the reaction HCOOH* → HCO* + OH* on Ir(111) precovered with 2.9 CH2CHCH2 per nm², 1.03 nm² cell by rev-vdW-DF2 -> C-O distance in the transition state (breaking bond) 1.96 Å, magnitude of the transition state's imaginary frequency (rigid slab) 226 cm-1, net Bader charge on the adsorbate in the transition state -0.69 e, zero-point correction to the forward barrier -0.02 eV